amorphous InGaZnO4, O atom (bonded to 2 In, 1 Ga and 1 Zn; 2.98 Å from the defect) at interstitial H (charge -1; as H on metal; nearest metals Zn at 1.7 Å, In at 2.1 Å, Zn at 2.9 Å, Ga at 3.0 Å and In at 3.2 Å) by HSE06 on r²SCAN geometries (remark: such values missed their lab check; a learned potential made the glass; usually not the lowest form at this charge; includes a lasting rearrangement of the glass) -> ¹⁷O NMR quadrupolar coupling parameter C_Q -3.28 MHz
dissociative electron attachment to gas-phase Zr(NH2)2 forming NH2⁻ and Zr(NH2) by B2GP-PLYP-D3(BJ)//ωB97X-D3(BJ) (remark: not checked against measurements; a ground state's spin is unsure; spin-contaminated) -> thermochemical onset at 0 K 3.62 eV
hydroxylated monoclinic HfO2(-111), with 2.3 terminal OH and 2.3 bridging OH per nm², N atom (bonded to C and N, and to Hf of the surface) of intact adsorbed 1,2,4-triazole, coverage 0.76 per nm² by r²SCAN ΔSCF on r²SCAN+rVV10 geometries (remark: its lab check passed, but had no case like this) -> N 1s binding energy (referenced to the vacuum level of the adsorbate-free surface, calibrated to one measured line) 405.43 eV
(0001) face of 4H-SiC with each surface silicon capped by a single OH group, band of the O-H stretch of hydrogen-bonded OH bonded to Si (12 modes per cell), in-plane cell area of 1.0 nm² by rev-vdW-DF2 (remark: an idealized termination) -> intensity-weighted centroid of the harmonic frequencies 3487 cm-1
HCOOH on Rh(211) by RPBE//rev-vdW-DF2 (remark: the same calculation in rev-vdW-DF2 missed its lab check) -> chemisorption or physisorption energy (negative if bound) -0.38 eV, formation energy (gas-phase references: H2O, CH4, H2) 1.75 eV
pristine molybdenum (110) substrate, C atom (bonded to 2 O and C, and to Mo of the surface) of intact adsorbed tBuCOOH, surface concentration Γ = 0.89 nm⁻² by r²SCAN+rVV10 -> internuclear distance of the carbon-oxygen bond 1.44 Å, C-C bond distance 1.53 Å, bond length between adsorbate C and surface Mo 2.17 Å, vertical distance above the highest heavy atom of the adsorbate-free surface 2.1 Å
orthorhombic Si2N2O in Cmc21, orthorhombic, O on the N site next to a N vacancy, charge +1, spin 1/2, about C1 symmetry, nucleus: Si with 1 O at 1.62 Å and 2 N at 1.71 to 1.73 Å, 3.31 Å from the atom with the most spin by PBEsol on HSE06 geometries (remark: this charge is never the stable one) -> Voronoi spin population of the atom 0.150 electrons
Ti-substituted Pca2₁ HfO2, 6.25% of cation sites, εxx = εyy = -3% referred to the polar phase's (111) plane, this phase's own lowest-energy orientation, one SQS realization, Hf30Ti2O64 by r²SCAN+rVV10 -> effective coordination number (ECN) of Ti 6.3, mean bond length at Ti sites 2.012 Å, effective coordination number (ECN) of Hf 6.8, mean bond length at Hf sites 2.107 Å, effective coordination number (ECN) of O 3.4, mean bond length at O sites 2.098 Å